Calculated properties

crystal	symmetry	functional	harmonic average of the effective mass of holes over crystal directions [m_0]	elastic modulus C11 [GPa]	elastic modulus C12 [GPa]	elastic modulus C13 [GPa]	elastic modulus C33 [GPa]
rhombohedral MgHgO2	R-3m	vdW-DF-C09	1.317	142.8	47.47	55.57	395.7